DFT results

* (100)-oriented triclinic Rh5Bi8 surface (P-1, triclinic): r2SCAN r2SCAN molecular adsorption energy of CH4 -0.32 eV
* orthorhombic LaPaO4 (Pbcm, orthorhombic): r2SCAN volume per atom 15 Å^3/atom
* Pd5Au2Hg2Sb (Cmmm): r2SCAN heat of formation -0.2 eV/atom
* monoclinic W5Os2Ir5 (P2/m, monoclinic): r2SCAN bulk modulus B 369 GPa